| crystal | case | theory | remark | rising-edge energy at 0.25 Mb in the O K-edge absorption spectrum [eV] | normalized first moment of the O K-edge XAS spectrum over 528–548 eV [eV] | energy of the 1st of 2 peaks in the oxygen K-edge X-ray absorption spectrum [eV] | energy of the 2nd of 2 maxima in the oxygen K-edge X-ray absorption spectrum [eV] |
|---|---|---|---|---|---|---|---|
| amorphous InGaZnO4 (cooled at 3 K/ps) | O atom (of a hydroxyl; neighbours In at 2.19 Å (which has 6 O), In at 2.21 Å (6 O), In at 2.26 Å (6 O); H at 1.021 Å; 1.02 Å from the defect) at interstitial H (charge +1; as a hydroxyl; nearest metals Ga at 2.5 Å, Ga at 2.6 Å, In at 2.6 Å, In at 2.7 Å and In at 2.7 Å), 1 eV broadening, energy scale calibrated to ZnO's measured peak | r2SCAN with a full core hole | such values missed their lab check; a learned potential made the glass | 532.75 | 539.64 | 534.5 | 540.0 |